Computed values

When cubic ScSb(100) on tetragonal Sr$_{3}$Ti$_{2}$O$_{7}$(001) is calculated with r2SCAN+rVV10, the smallest cross-interface atomic separation is 1.91 Å and the interfacial dipole is 2.73 eV.